Computed values

Crystal & Symmetry & System & Theory & Remark & Result & expt. \\
\hline
GeSiO₄(001) surface & P2₁/c & film 4.7 angstroms in thickness & vdW-DF-cx & doubtful: it includes the strain energy of another functional's geometry & surface formation energy 1.30 J m⁻² & - \\
Al₆As₄BiSb & C222 & - & PBE+D3(BJ) & doubtful: it includes the strain energy of another functional's geometry & formation energy -0.23 eV/atom & - \\
Mg₃ZnO₄ & Pmmm & - & HSE06@PBE & - & calculated widest DOS gap near the Fermi level E_F 4.915 eV; calculated HOMO-LUMO energy gap ΔE_HL 4.915 eV & - \\
Mn₃Sn(0001) surface & P6₃/mmc & film 8.6 angstroms in thickness & PBE & - & density of states within about 0.2 eV of the Fermi energy 1.071 states/eV per atom; electron spin polarization in an energy window around E_F -10.70 %; largest atomic spin magnetic moment 2.955 Bohr magnetons & - \\
gold (Au) & - & (001) facet, film 14.6 angstroms in thickness & PBE & - & surface formation energy 0.86 J m⁻² & Au (Fm-3m): mean surface energy 1.35 J/m² (solid-vapor interface) \\
rock-salt vanadium carbide & - & - & LDA & - & density of states within about 0.2 eV of the Fermi energy 0.544 states/eV per atom; Fermi velocity averaged over the Fermi surface 4.793 10⁵ m/s & - \\
LiCrPBr & P3m1 & - & HSEsol & - & net magnetization 0.75 μB per atom & - \\
Au₃Y₃Se₄S₂ & R3 & - & WC & - & formation energy -1.06 eV/atom & - \\
CdTeMoO₆ & P-42₁m & 2D sheet, 2-layer & r2SCAN+D3(BJ) & - & cleavage energy 0.56 J m⁻² & - \\
Ge2STe & Cm & - & HSE06 & - & calculated minimum vertical band gap 1.103 eV & - \\
Mg2VBr6 & P-31m & Se substituting for Br, 16.7% Se & PBEsol & - & total spin moment per cell 2 Bohr magnetons; largest atomic spin magnetic moment 2.034 Bohr magnetons & - \\
WMoS₃Te & Pm & 2D sheet, 2-layer & LDA & - & calculated bandgap energy 0.62 eV & - \\